First-principles data

formula & functional & lowest optical phonon frequency at Γ (imaginary shown as negative) [cm^-1] & mean clamped-ion dielectric constant & isotropically averaged refractive index n(λ → ∞) & optical birefringence (extraordinary minus ordinary) \\
\hline
vacancy-ordered double perovskite Cs2SnBr6 & DFT (r2SCAN) & 33.16 & 3.194 & 1.787 & 0.000 \\